First-principles data

Within DFT (LDA), TlInZrBr6 (No. 146) (remark: doubtful: it includes the strain energy of another functional's geometry) is found to have an energy of mixing from Tl2ZrBr6 and In2ZrBr6 in the R-3 structure of 0.267 meV/atom.